Relaxed structures from a DFT study of Ni on Ga's site at the perfect screw dislocation in GaP (F-43m)

They can include metastable forms and reference structures, such as a clean host or a free molecule. Learned potentials proposed many of the starting structures, and made any amorphous part.

The defect in the dipole's cell (Ga287NiP288, net moment 1 μB), relaxed in r2SCAN:
576
Lattice="20.4179 -18.8984 1.9269 19.8643 18.8984 -1.9277 0 0 15.4207" pbc="T T T"
Ga 28.947 9.836 -0.949
P 13.308 8.988 -0.709
P 26.706 9.098 -0.741
Ga 13.305 6.628 -0.64
Ga 15.533 9.79 -0.57
Ga 22.234 9.864 -0.551
Ga 24.451 13.031 -0.58
P 17.797 5.89 -0.478
P 24.485 5.944 -0.546
Ga 20.019 6.697 -0.466
P 20.008 9.058 -0.509
P 15.53 12.151 -0.536
P 22.224 12.226 -0.492
Ga 17.751 12.958 -0.455
Ga 17.827 3.532 -0.335
P 17.728 15.317 -0.313
Ga 19.941 16.136 -0.287
P 26.763 -0.357 0.043
Ga 15.793 0.368 -0.033
Ga 22.359 0.423 -0.031
Ga 39.15 0.386 0.023
P 19.869 18.491 -0.031
P 13.643 -0.484 0.05
Ga 5.564 0.457 0.096
Ga 28.846 0.683 0.138
P 24.718 -3.503 0.397
Ga 13.577 -2.841 0.371
P 5.475 2.805 0.37
Ga 34.603 3.475 0.388
Ga 26.953 -2.703 0.513
P 32.387 2.635 0.524
Ga 7.7 3.555 0.611
Ga 11.35 -6.053 0.739
P 11.395 -3.734 0.661
P 7.701 5.926 0.715
P 29.217 -6.672 0.826
Ga 30.087 6.686 0.854
P 30.085 9.048 0.931
Ga 9.932 6.672 1.034
P 9.937 9.039 0.957
P 9.09 -6.702 1.065
Ga 31.432 -5.889 1.164
Ga 27.829 3.688 1.209
P 27.83 6.013 1.15
Ga 12.175 9.79 1.171
Ga 25.591 9.878 1.231
P 31.399 -3.49 1.266
P 12.239 2.68 1.3
P 14.438 5.86 1.331
P 25.591 12.245 1.302
Ga 6.767 -2.665 1.449
Ga 16.664 6.659 1.427
Ga 23.365 6.726 1.391
P 16.656 9.02 1.375
P 23.36 9.088 1.361
Ga 18.88 9.825 1.42
Ga 14.401 12.938 1.376
P 4.555 -3.503 1.515
Ga 33.649 -2.799 1.529
P 10.304 -0.553 1.505
P 25.632 2.807 1.523
Ga 14.454 3.497 1.476
P 21.142 5.919 1.469
P 18.868 12.186 1.468
Ga 21.09 12.994 1.46
P 18.951 2.742 1.628
Ga 21.165 3.558 1.611
P 21.057 15.352 1.613
P 33.5 -0.451 1.844
Ga 12.442 0.355 1.85
P 23.45 -0.371 1.948
Ga 2.197 0.419 1.924
Ga 19.034 0.389 1.91
Ga 25.647 0.45 1.928
Ga 35.753 0.36 1.932
P 16.827 -0.432 1.957
P 6.687 -0.326 2.004
P 19.225 -16.156 2.196
Ga 21.44 -15.338 2.214
P 21.342 -3.543 2.214
Ga 16.887 -2.789 2.196
P 21.416 -12.978 2.349
P 14.674 -3.603 2.317
Ga 23.558 -2.723 2.262
P 35.726 2.709 2.28
Ga 4.361 3.585 2.31
Ga 16.939 -12.247 2.389
Ga 23.638 -12.174 2.425
P 16.932 -9.884 2.442
Ga 19.157 -9.076 2.398
P 19.148 -6.714 2.353
Ga 14.684 -5.963 2.443
Ga 21.37 -5.903 2.362
P 14.713 -13.055 2.476
P 23.635 -9.81 2.457
P 25.863 -6.641 2.522
Ga 10.197 -2.802 2.499
Ga 12.46 -9.108 2.646
Ga 25.86 -9.003 2.589
P 28.112 -3.484 2.565
P 8.826 2.885 2.625
Ga 31.217 3.447 2.562
P 12.461 -6.752 2.664
Ga 28.102 -5.86 2.702
P 31.214 5.831 2.702
Ga 8.745 0.564 2.897
P 28.999 2.673 2.945
Ga 28.951 9.848 2.91
Ni 28.763 0.506 3.028
P 11.079 5.872 3.027
P 32.595 -6.75 3.081
Ga 7.964 -5.866 3.054
Ga 11.078 3.499 3.125
Ga 26.713 6.728 3.131
P 13.296 9.022 3.148
P 26.714 9.091 3.131
P 7.987 -3.488 3.216
Ga 13.306 6.654 3.217
Ga 30.306 -2.727 3.255
P 24.484 5.948 3.312
P 20.005 9.051 3.345
Ga 15.528 9.802 3.285
Ga 22.23 9.857 3.305
P 15.518 12.164 3.318
Ga 24.449 13.022 3.27
P 34.805 -3.601 3.431
Ga 24.503 3.588 3.442
P 17.789 5.878 3.376
Ga 20.012 6.689 3.388
P 22.223 12.218 3.361
Ga 17.742 12.966 3.402
Ga 3.407 -2.727 3.501
P 15.59 2.704 3.462
Ga 17.813 3.517 3.521
P 17.712 15.327 3.544
Ga 37.02 -2.79 3.553
P 22.288 2.776 3.557
Ga 19.928 16.142 3.572
P 3.265 -0.38 3.833
P 36.956 -0.433 3.793
Ga 15.633 0.357 3.825
Ga 22.344 0.42 3.839
Ga 39.163 0.386 3.843
P 19.843 18.497 3.835
P 13.385 -0.458 3.923
P 20.152 -0.407 3.859
P 26.865 -0.339 3.853
Ga 5.447 0.425 3.918
Ga 32.516 0.361 3.914
P 22.565 -16.124 4.119
P 18.008 -3.582 4.136
Ga 20.22 -2.762 4.113
Ga 18.086 -15.382 4.152
P 24.681 -3.515 4.25
Ga 13.525 -2.809 4.225
P 5.487 2.797 4.227
P 18.064 -13.019 4.296
Ga 20.288 -12.209 4.285
P 20.279 -9.847 4.328
P 22.494 -6.68 4.314
Ga 18.028 -5.942 4.275
Ga 26.886 -2.676 4.347
P 30.334 -0.451 4.265
Ga 34.589 3.497 4.268
P 24.759 -12.955 4.359
Ga 13.582 -12.283 4.449
Ga 15.81 -9.114 4.386
Ga 22.505 -9.042 4.368
P 15.808 -6.753 4.356
Ga 24.719 -5.875 4.407
P 32.37 2.691 4.427
Ga 26.984 -12.167 4.532
P 13.586 -9.922 4.522
P 26.984 -9.809 4.539
P 11.279 -3.511 4.497
Ga 7.69 3.672 4.507
Ga 11.299 -5.906 4.588
P 7.684 6.003 4.585
P 29.226 -6.699 4.684
Ga 30.073 6.643 4.688
Ga 29.22 -9.06 4.761
P 9.94 9.05 4.816
P 30.077 9.016 4.776
P 9.081 -6.68 4.927
Ga 9.937 6.685 4.889
Ga 31.481 -6.029 4.997
Ga 27.881 3.424 5.021
P 27.859 5.837 4.975
P 31.519 -3.704 5.073
Ga 12.174 9.801 5.056
Ga 25.581 9.881 5.082
P 12.227 2.632 5.184
P 14.432 5.843 5.183
Ga 23.359 6.721 5.246
P 16.653 9.017 5.225
P 23.354 9.083 5.217
P 25.576 12.24 5.161
Ga 14.4 12.935 5.246
Ga 6.786 -2.702 5.277
Ga 14.447 3.472 5.339
P 21.137 5.918 5.324
Ga 16.659 6.652 5.28
Ga 18.879 9.824 5.272
P 18.871 12.187 5.317
Ga 21.095 12.997 5.312
P 4.562 -3.517 5.363
Ga 33.706 -2.833 5.377
P 25.626 2.775 5.364
Ga 8.717 0.521 5.515
P 18.948 2.741 5.48
Ga 21.162 3.559 5.462
P 21.068 15.358 5.46
P 33.759 -0.48 5.692
Ga 19.017 0.385 5.734
Ga 25.675 0.427 5.698
P 6.579 -0.375 5.792
P 16.82 -0.442 5.753
P 23.464 -0.38 5.794
Ga 2.188 0.419 5.809
Ga 35.915 0.364 5.779
Ga 12.355 0.318 5.919
P 19.223 -16.159 6.045
Ga 16.876 -2.796 6.036
Ga 21.438 -15.345 6.064
P 14.665 -3.615 6.141
P 21.337 -3.546 6.078
Ga 23.551 -2.727 6.123
P 35.752 2.706 6.128
Ga 4.358 3.584 6.15
P 21.416 -12.984 6.202
Ga 16.939 -12.241 6.247
P 19.146 -6.714 6.214
Ga 21.369 -5.906 6.221
P 14.714 -13.041 6.346
Ga 23.638 -12.178 6.281
P 16.932 -9.88 6.303
P 23.63 -9.818 6.311
Ga 19.157 -9.075 6.256
Ga 14.677 -5.976 6.283
Ga 25.858 -9.029 6.439
P 25.849 -6.668 6.372
P 28.082 -3.528 6.379
P 8.822 2.761 6.415
Ga 12.449 -9.125 6.465
P 12.449 -6.762 6.458
Ga 28.08 -5.887 6.546
Ga 31.177 3.495 6.481
Ga 10.197 -2.896 6.566
P 30.423 -0.59 6.562
P 31.204 5.864 6.568
Ga 28.945 9.823 6.755
Ga 7.944 -5.879 6.921
Ga 30.332 -2.905 6.901
P 10.292 -0.571 6.91
P 11.065 5.867 6.878
Ga 26.718 6.696 6.924
P 32.587 -6.735 6.99
P 28.963 2.731 7
Ga 11.04 3.499 6.954
P 13.306 8.991 6.999
P 26.712 9.062 6.954
P 7.948 -3.516 7.103
Ga 13.304 6.63 7.069
Ga 15.532 9.79 7.14
Ga 24.45 13.031 7.129
P 17.796 5.889 7.232
P 24.488 5.93 7.156
Ga 20.018 6.696 7.244
P 20.006 9.058 7.202
Ga 22.232 9.863 7.159
P 15.528 12.151 7.173
P 22.223 12.226 7.219
P 34.801 -3.605 7.316
Ga 3.42 -2.718 7.349
P 15.616 2.71 7.323
Ga 24.508 3.57 7.295
Ga 17.749 12.959 7.255
Ga 37.014 -2.792 7.424
P 22.285 2.771 7.406
Ga 17.826 3.531 7.376
P 17.728 15.318 7.396
Ga 19.941 16.137 7.422
Ga 32.481 0.311 7.543
P 3.347 -0.368 7.691
P 20.117 -0.405 7.707
P 26.715 -0.383 7.705
P 36.951 -0.438 7.704
Ga 15.794 0.367 7.678
Ga 22.322 0.416 7.671
Ga 39.15 0.386 7.728
P 19.869 18.492 7.676
P 13.643 -0.486 7.761
Ga 5.564 0.458 7.807
Ga 28.863 0.505 7.946
P 22.558 -16.122 7.977
Ga 18.099 -15.371 8.007
P 17.989 -3.576 7.99
Ga 20.202 -2.76 7.966
P 18.072 -13.014 8.149
Ga 20.293 -12.207 8.138
Ga 18.018 -5.937 8.13
P 24.699 -3.521 8.104
Ga 13.576 -2.844 8.081
P 5.476 2.805 8.081
Ga 34.585 3.469 8.106
P 24.761 -12.954 8.217
P 20.283 -9.847 8.182
Ga 15.801 -9.105 8.243
Ga 22.507 -9.042 8.224
P 15.795 -6.742 8.213
P 22.497 -6.682 8.17
Ga 26.924 -2.706 8.203
Ga 13.574 -12.256 8.31
Ga 24.723 -5.879 8.261
P 32.363 2.631 8.255
Ga 7.701 3.554 8.321
Ga 26.981 -12.149 8.417
P 13.569 -9.888 8.38
P 26.984 -9.794 8.409
Ga 11.348 -6.059 8.447
P 11.394 -3.738 8.371
P 7.701 5.925 8.427
P 29.221 -6.68 8.538
Ga 29.226 -9.049 8.622
Ga 30.081 6.682 8.557
P 30.083 9.046 8.64
Ga 9.932 6.671 8.745
P 9.938 9.038 8.67
P 9.088 -6.712 8.773
P 27.83 5.991 8.849
Ga 31.439 -5.905 8.874
Ga 27.832 3.66 8.904
Ga 12.177 9.786 8.884
Ga 25.595 9.867 8.924
P 31.417 -3.512 8.968
P 12.239 2.679 9.01
P 14.437 5.861 9.041
P 25.593 12.238 9.004
Ga 16.664 6.659 9.137
Ga 23.37 6.72 9.094
P 16.655 9.021 9.086
P 23.362 9.083 9.066
Ga 18.879 9.826 9.13
Ga 14.403 12.934 9.088
P 4.554 -3.502 9.225
Ga 33.663 -2.808 9.237
Ga 6.767 -2.665 9.159
P 10.305 -0.554 9.215
P 25.63 2.792 9.226
Ga 14.454 3.497 9.186
P 21.145 5.917 9.178
P 18.867 12.186 9.178
Ga 21.089 12.994 9.17
P 18.953 2.742 9.339
Ga 21.169 3.556 9.318
P 21.056 15.352 9.324
P 33.522 -0.457 9.538
P 23.41 -0.382 9.645
Ga 2.197 0.42 9.633
Ga 12.443 0.354 9.561
Ga 19.033 0.389 9.628
Ga 25.589 0.425 9.572
Ga 35.769 0.359 9.634
P 16.827 -0.433 9.672
P 6.686 -0.326 9.714
P 19.224 -16.156 9.904
Ga 21.439 -15.338 9.924
P 21.334 -3.548 9.924
Ga 16.886 -2.79 9.909
P 14.673 -3.604 10.029
Ga 23.547 -2.73 9.968
P 35.73 2.708 9.987
Ga 4.362 3.585 10.02
P 21.415 -12.978 10.059
Ga 16.935 -12.251 10.098
Ga 23.638 -12.174 10.136
Ga 19.155 -9.079 10.108
P 19.144 -6.717 10.064
Ga 21.366 -5.907 10.072
P 14.708 -13.059 10.189
P 16.93 -9.887 10.152
P 23.635 -9.81 10.167
P 25.864 -6.641 10.232
Ga 14.682 -5.964 10.154
Ga 10.197 -2.804 10.208
Ga 25.861 -9.004 10.299
P 28.126 -3.486 10.258
P 8.826 2.884 10.335
Ga 31.222 3.498 10.308
Ga 12.457 -9.109 10.355
P 12.46 -6.753 10.374
Ga 28.104 -5.862 10.41
P 31.224 5.868 10.416
Ga 8.745 0.562 10.607
Ga 28.892 0.558 10.553
Ga 28.952 9.855 10.616
P 11.079 5.871 10.739
P 32.597 -6.754 10.798
Ga 7.964 -5.869 10.76
P 28.968 2.884 10.791
Ga 11.079 3.499 10.835
Ga 26.709 6.744 10.823
P 26.713 9.101 10.832
P 7.987 -3.491 10.925
Ga 13.307 6.653 10.929
P 13.297 9.021 10.861
Ga 30.336 -2.796 10.965
P 24.488 5.948 11.019
Ga 15.528 9.801 10.997
Ga 22.233 9.855 11.011
P 15.518 12.163 11.031
Ga 24.451 13.018 10.975
P 34.811 -3.605 11.143
Ga 24.506 3.588 11.141
P 17.791 5.879 11.086
Ga 20.015 6.689 11.097
P 20.007 9.05 11.054
P 22.224 12.216 11.069
Ga 17.742 12.966 11.113
Ga 3.406 -2.726 11.211
P 15.592 2.705 11.172
Ga 17.815 3.518 11.232
Ga 37.024 -2.791 11.264
P 22.293 2.777 11.268
P 17.712 15.327 11.258
Ga 19.927 16.143 11.284
P 3.264 -0.38 11.543
P 36.964 -0.433 11.501
P 26.841 -0.322 11.483
Ga 15.635 0.359 11.539
P 19.842 18.498 11.548
P 13.387 -0.457 11.635
P 20.163 -0.403 11.578
Ga 5.445 0.425 11.628
Ga 22.359 0.424 11.557
Ga 32.587 0.359 11.611
Ga 39.169 0.387 11.553
P 22.565 -16.124 11.828
P 18.012 -3.578 11.848
Ga 20.225 -2.759 11.826
Ga 18.09 -15.38 11.861
Ga 13.526 -2.808 11.936
P 5.487 2.797 11.937
P 18.067 -13.018 12.005
Ga 20.29 -12.206 11.995
P 20.282 -9.844 12.038
P 22.5 -6.673 12.024
Ga 18.032 -5.938 11.986
P 24.696 -3.5 11.954
Ga 26.908 -2.663 12.028
P 30.448 -0.542 11.959
Ga 34.604 3.5 11.975
P 24.76 -12.954 12.069
Ga 15.815 -9.107 12.097
Ga 22.508 -9.036 12.078
P 15.812 -6.747 12.066
Ga 24.726 -5.864 12.115
P 32.387 2.688 12.135
Ga 13.593 -12.266 12.16
Ga 26.984 -12.167 12.243
P 13.592 -9.909 12.234
P 11.279 -3.508 12.207
Ga 7.69 3.672 12.217
P 26.984 -9.808 12.25
Ga 11.3 -5.903 12.297
P 7.684 6.002 12.295
P 29.228 -6.697 12.396
Ga 30.081 6.679 12.404
Ga 29.22 -9.059 12.473
P 9.94 9.05 12.527
P 30.083 9.044 12.488
P 9.082 -6.675 12.636
Ga 9.937 6.686 12.599
Ga 31.487 -6.044 12.722
P 27.843 5.95 12.714
P 31.529 -3.723 12.806
Ga 27.833 3.59 12.774
Ga 12.175 9.797 12.772
Ga 25.58 9.886 12.789
P 12.227 2.632 12.895
P 14.433 5.842 12.893
P 16.655 9.017 12.936
P 23.356 9.084 12.926
P 25.576 12.244 12.869
Ga 6.786 -2.702 12.986
Ga 14.448 3.472 13.049
P 21.139 5.919 13.034
Ga 16.66 6.652 12.991
Ga 23.362 6.722 12.955
Ga 18.881 9.824 12.982
P 18.873 12.187 13.028
Ga 14.399 12.934 12.96
Ga 21.097 12.996 13.021
P 4.562 -3.519 13.071
Ga 33.715 -2.84 13.09
P 25.626 2.813 13.085
Ga 8.716 0.521 13.225
P 18.951 2.743 13.191
Ga 21.165 3.56 13.172
P 21.068 15.358 13.17
P 33.785 -0.484 13.409
Ga 25.743 0.471 13.397
P 6.578 -0.376 13.502
P 16.828 -0.438 13.466
P 23.521 -0.361 13.508
Ga 2.188 0.42 13.521
Ga 19.027 0.388 13.451
Ga 35.936 0.364 13.494
Ga 12.354 0.319 13.629
Ga 16.881 -2.792 13.748
P 19.228 -16.157 13.753
Ga 21.442 -15.342 13.773
P 21.355 -3.534 13.788
Ga 23.574 -2.713 13.834
P 35.766 2.708 13.834
P 21.418 -12.981 13.912
P 19.155 -6.706 13.924
Ga 21.378 -5.896 13.931
P 14.669 -3.609 13.851
Ga 4.358 3.584 13.86
Ga 16.946 -12.237 13.957
Ga 23.64 -12.174 13.991
P 16.938 -9.874 14.013
P 23.632 -9.813 14.021
Ga 19.162 -9.068 13.967
Ga 14.682 -5.968 13.994
P 14.721 -13.036 14.054
Ga 25.861 -9.021 14.149
P 25.854 -6.658 14.081
P 28.085 -3.506 14.083
P 8.821 2.76 14.125
Ga 12.456 -9.11 14.176
P 12.454 -6.75 14.169
Ga 31.216 3.528 14.177
Ga 28.084 -5.872 14.253
Ga 10.197 -2.894 14.277
P 30.435 -0.545 14.269
P 31.217 5.89 14.275
Ga 7.945 -5.876 14.631
Ga 30.33 -2.878 14.613
P 10.291 -0.57 14.621
P 11.066 5.866 14.588
P 32.588 -6.741 14.713
P 28.97 2.865 14.686
Ga 11.039 3.499 14.664
Ga 26.703 6.746 14.664
P 7.948 -3.514 14.813
P 34.799 -3.606 15.035
P 15.616 2.711 15.033
Ga 24.5 3.585 15.019
Ga 37.012 -2.792 15.138
Ga 3.421 -2.72 15.059
P 22.286 2.776 15.12
Ga 32.506 0.321 15.251
P 3.346 -0.369 15.402
P 20.143 -0.398 15.419
P 36.951 -0.438 15.426
P 22.558 -16.122 15.688
Ga 18.109 -15.368 15.715
P 17.998 -3.57 15.7
Ga 20.213 -2.754 15.676
Ga 20.298 -12.203 15.848
Ga 18.024 -5.931 15.84
P 18.077 -13.01 15.86
P 24.761 -12.952 15.927
P 20.288 -9.842 15.893
Ga 22.512 -9.035 15.935
P 15.801 -6.735 15.922
P 22.505 -6.673 15.881
Ga 13.588 -12.242 16.018
Ga 15.809 -9.097 15.953
Ga 24.732 -5.866 15.972
Ga 26.981 -12.148 16.127
P 13.577 -9.876 16.089
P 26.985 -9.791 16.118
Ga 29.225 -9.043 16.33
